Computed values

LiBaP (space group P63/mmc) by r2SCAN with spin–orbit coupling → intrinsic electrical conductivity divided by the relaxation time at 600 K 2.1e-05 ×10¹⁸ per Ω m s
TlHgCl3 (space group Pnma) by r2SCAN+rVV10 → principal EFG component Vzz at the Hg site -31.4 ×10²¹ V/m², quadrupole asymmetry parameter for mercury 0.32, magnitude of CQ(Hg) 294 MHz, highest-frequency Hg NQR line 149 MHz
Na2TiCl4 (space group Pbam) by r2SCAN+U → bandwidth of spin-wave excitations 9.0 meV, highest magnon speed 5.2 km/s
MgZrPt4Zn2 (space group P4/mmm) by r²SCAN → principal EFG component Vzz at the Pt site -15.4 ×10²¹ V/m², quadrupole asymmetry parameter for platinum 0.59
double perovskite NaNd2IrO6 by r²SCAN → magnitude of CQ(Ir) 552 MHz, highest-frequency Ir NQR line 277 MHz
Hf2ZrIr2In3 (space group Amm2) by r²SCAN → principal EFG component Vzz at the Ir site 23.5 ×10²¹ V/m², quadrupole asymmetry parameter for iridium 0.06, magnitude of CQ(Ir) 464 MHz, highest-frequency Ir NQR line 232 MHz
InxAl1−xN (x = 0.125)/InxAl1−xN (x = 0.25) interface grown on GaN(0001) by HSE06 with spin–orbit coupling (remark: this method failed a lab check: barrier for holes) → valence band offset ΔEv (positive if lower in In0.25Al0.75N) -0.138 eV
BaMg3Sn2 (space group C2/m), conduction-band electrons by r2SCAN with spin–orbit coupling (remark: The undoped crystal's own electrons and holes change the coefficient by 10 μV/K or more up to 10²¹ per cm³ at 300 K, up to 10²¹ at 600 K and up to 10²¹ at 900 K, and the second set's often at heavier doping and lower temperature too. Those values, of which some even have their sign reversed, hang on the overlap, and on giving electrons and holes the same relaxation time. r2SCAN can close a real gap. HSE06 gives these bands no gap) → thermopower at 300 K for a doping level of 1e+18 cm⁻³ 13 μV/K, thermopower at 300 K for a doping level of 1e+19 cm⁻³ 13 μV/K, thermopower at 300 K for a doping level of 1e+20 cm⁻³ 12 μV/K, thermopower at 300 K for a doping level of 1e+21 cm⁻³ 0 μV/K
CoNiB (space group Fmmm) by r2SCAN with spin–orbit coupling → magnetic anisotropy constant K 0.49 MJ/m³, magnetic anisotropy energy (MAE) 0.078 meV per magnetic atom
La2TiPd3As4 (space group P-4m2) by r2SCAN with spin–orbit coupling → mL(La) with spins along the c direction -0.007 Bohr magnetons, m_orb(La) for M ∥ a -0.007 Bohr magnetons, m_orb(Ti) for M ∥ a -0.033 Bohr magnetons
BaRuSbO6 (space group P312) by r²SCAN → root-mean-square displacement of barium along the c axis at 298 K 0.079 Å, √⟨u_⊥c²⟩ of Ba at 298 K 0.103 Å, root-mean-square displacement of ruthenium along the c axis at 298 K 0.084 Å, √⟨u_⊥c²⟩ of Ru at 298 K 0.064 Å, root-mean-square displacement of antimony along the c axis at 298 K 0.081 Å, √⟨u_⊥c²⟩ of Sb at 298 K 0.065 Å
interface between a-Al0.9Si0.1N1.03 and InAlAs2 by r²SCAN (remark: a learned potential made the glass; this method failed its lab check) → insulator mass density ρ 3.076 g/cc, insulator's high-frequency relative permittivity ε∞ 4.421
CsNaPdH2 (space group I4mm) by r2SCAN shifted to the HSE06 gap → 589 nm absorption coefficient due to k-conserving transitions 28 per μm
Ba3(VO)2(PO4)4 (space group P-1), interstitial barium (Ba_i), in equilibrium with the host's decomposition products by r2SCAN with HSE06 band edges (remark: further charges may be stable) → formation energy for EF in the middle of the band gap 1.68 eV
Sr2Zn2O2TeS (space group P3m1) by HSE06 with spin–orbit coupling → undoped Seebeck coefficient at 600 K -95 μV/K
Cs2IrO2F4 (space group C2/m) by r²SCAN → principal EFG component Vzz at the Ir site 51.2 ×10²¹ V/m², quadrupole asymmetry parameter for iridium 0.93
In2CrF5 (space group C2/m) by r2SCAN with spin–orbit coupling → orbital magnetic moment of chromium with spins along [0.09 1 −0.02] -0.026 Bohr magnetons, orbital magnetic moment of chromium with spins along [1 −0.22 0.23] -0.026 Bohr magnetons
Cs2Pa3OsO12 (space group R-3m) by r²SCAN → principal EFG component Vzz at the Os site 24.5 ×10²¹ V/m², quadrupole asymmetry parameter for osmium 0.95
amorphous Al0.9Hf0.1O1.13N0.28 on Si by r²SCAN (remark: a learned potential made the glass; this method failed its lab check) → insulator mass density ρ 3.823 g/cc, insulator's high-frequency relative permittivity ε∞ 3.201
FeCoRhPt (space group I-4m2) by r²SCAN → principal EFG component Vzz at the Pt site 9.22 ×10²¹ V/m², quadrupole asymmetry parameter for platinum 0.00
MoRh6Ir2 (space group C2/m), Ir-193 Moessbauer spectrometry by r²SCAN → Ir quadrupole splitting -0.38 mm/s, principal EFG component Vzz at the Ir site -2.38 ×10²¹ V/m², quadrupole asymmetry parameter for iridium 0.43
PdSi3P2 (space group P1) by HSE06 with spin–orbit coupling → S (undoped, second-best conducting axis, 900 K) 82 μV/K
CuAlHfS4 (space group Imma) by HSE06 with spin–orbit coupling → intrinsic a-axis conductivity per unit relaxation time (σa/τ) at T = 600 K 0.00018 ×10¹⁸ per Ω m s, intrinsic a-axis conductivity per unit relaxation time (σa/τ) at T = 900 K 0.012 ×10¹⁸ per Ω m s, b-axis electrical conductivity per relaxation time σ/τ of the undoped material at 600 K 0.00011 ×10¹⁸ per Ω m s, b-axis electrical conductivity per relaxation time σ/τ of the undoped material at 900 K 0.0077 ×10¹⁸ per Ω m s, undoped electrical conductivity over relaxation time along the c axis at 600 K 8.7e-05 ×10¹⁸ per Ω m s, undoped electrical conductivity over relaxation time along the c axis at 900 K 0.0054 ×10¹⁸ per Ω m s
Li2NiAlO4 (space group P2/m) by r2SCAN+U → b-axis hole effective mass 6.0 m0, valence-band hole effective mass at an angle of 9° to a 6.6 m0, hole effective mass at 9° from the c* axis 22 m0
BaSrAg2P2 (space group P-3m1) by GW (G₀W₀@r2SCAN) → calculated minimum direct band gap 1.12 eV, QP weight at the VBM 0.76, quasiparticle weight at the conduction band minimum 0.77, bandgap calculated with spin–orbit coupling (SOC) 0.91 eV, calculated direct band gap with SOC 1.11 eV
CaV2Ir2 (space group I4/mmm), Ir-193 Moessbauer spectrometry by r²SCAN → Ir quadrupole splitting -3.94 mm/s, principal EFG component Vzz at the Ir site -25.6 ×10²¹ V/m², quadrupole asymmetry parameter for iridium 0.00
MgCdMnTe3 (space group P3m1) by r2SCAN with spin–orbit coupling → orbital magnetic moment of manganese with spins along [0.50 1 −0.56] 0.025 Bohr magnetons, m_orb(Mn) for M ∥ a 0.025 Bohr magnetons
Yb2MnH6 (space group Fm-3m) by r²SCAN → H 1s orbital occupancy per atom 1.1, barycentre of the filled part of the H 1s band referenced to the Fermi energy -4.74 eV
Sr2BiGaO6 (space group I4/m) by HSE06 with spin–orbit coupling → intrinsic electrical conductivity divided by the relaxation time at 900 K 0.00019 ×10¹⁸ per Ω m s
Zr3FeZn2 (space group Cmmm) by r²SCAN → Curie point temperature 470 K, bandwidth of spin-wave excitations 343 meV
Au by r²SCAN → imaginary part of the dielectric constant due to interband transitions at 2 eV 0.46
Sc12Co6Ru (space group Im-3) by r²SCAN → bandwidth of spin-wave excitations 353 meV